{"formula": "In-Ga-O in the amorphous phase (In:Ga at. ratio 2:1)", "case": "In atom (bonded to 6 O at 2.06 to 2.47 Å), defect-free, melt-quenched sample 3", "xc": "r2SCAN", "remark": "such values missed their lab check, which had only other elements; a learned potential made the glass; the sign means little, as η is near 1", "quadrupole coupling C_Q of ¹¹⁵In [MHz]": 257, "field-gradient asymmetry η": 0.90}
{"formula": "isolated H adatom on Os(0001)", "xc": "transition-state theory on r2SCAN+rVV10", "remark": "this method missed its lab check on barriers", "rate per path of hopping in the easiest direction (25 °C) [s⁻¹]": 1.7e+11, "rate per path of hopping in the easiest direction (100 °C) [s⁻¹]": 4.2e+11}
{"formula": "hexagonal Ru", "sg": "P6_3/mmc", "case": "under (0001)[2-1-10] shear, all other stress components relaxed", "xc": "r2SCAN", "lowest phonon frequency (over a small supercell's wavevectors without the translations, negative if imaginary, at 7% shear strain) [THz]": 2.74}
{"formula": "N vacancy close to the GaN(1-100)/SiO2 interface", "case": "6.2 Å into the GaN from interface 1, total charge +1, reaction: the N vacancy + H2 → 2 H on its cations", "xc": "r2SCAN", "remark": "one path at one site in one model; the start is hardly a minimum; not checked against measurements", "forward barrier [eV]": 0.01, "reaction energy (final less initial state) [eV]": -1.96}
{"formula": "bulk GaP (F-43m) in which Mg substitutes for 6.25% of the Ga (N_Mg = 1.5×10²¹ cm⁻³)", "case": "periodically repeated neutral dopants, lattice constants fixed at the undoped r2SCAN values, no SOC", "xc": "HSE06 on r2SCAN geometries", "remark": "this method missed its lab check", "optical effective mass of the holes [m_e]": 0.513, "unscreened plasma energy [eV]": 2.04}
{"formula": "uncovered (110) face of tungsten", "case": "C atom (bonded to H, 2 C and Mo; C-C 1.39 to 1.42 Å, C-Mo 2.42 Å; one of 5 alike) of intact adsorbed Mo(C6H6)2, adsorbed at an areal density of 0.88/nm²", "xc": "r2SCAN ΔSCF on r2SCAN+rVV10 geometries", "remark": "not checked against measurements; partly dissociated, with a bond stretched by over 18%", "initial-state part of the C 1s shift (relative to C bonded to H, 2 C and Mo in gaseous Mo(C6H6)2, after adding the adsorbate-free surface's work function) [eV]": 2.17}
{"formula": "beta-Ga2O3", "case": "calcium–hydrogen complex (Ca_Ga–H_i), charge +1, spin 1/2, on the Ga site with 6 O at a mean 2.00 Å, about C1 symmetry, nucleus: O with 3 Ga at 1.86 to 1.95 Å, 2.77 Å from the atom with the most spin", "xc": "HSE06", "isotropic ¹⁷O hyperfine coupling a [MHz]": -7.19, "axial ¹⁷O hyperfine coupling b (A∥ = a + 2b) [MHz]": -6.99, "quadrupole coupling eQVzz/h of ¹⁷O [MHz]": 6.70, "field-gradient asymmetry η": 0.14, "net spin on the atom (in its Voronoi cell) [electrons]": 0.037, "net s spin on the atom (in its PAW sphere) [electrons]": 0.001}
{"formula": "Si(100)-(2×1) with one OH and one H coadsorbed on each dimer in a non-alternating arrangement along the row", "case": "N atom (in C12H33HfN4; bonded to 2 C and Hf; accepting an H bond from O; one of 3 alike) of reacted Hf(NEtMe)4 (turned into C12H33HfN4 (with H from the slab, on O)), adsorbed at an areal density of 0.42/nm²", "xc": "r2SCAN ΔSCF on r2SCAN+rVV10 geometries", "remark": "not checked against measurements; the surface is metastable, as it has a lower form; other products may be lower", "initial-state part of the N 1s shift (relative to N bonded to 2 C and Hf in gaseous Hf(NEtMe)4) [eV]": 0.35}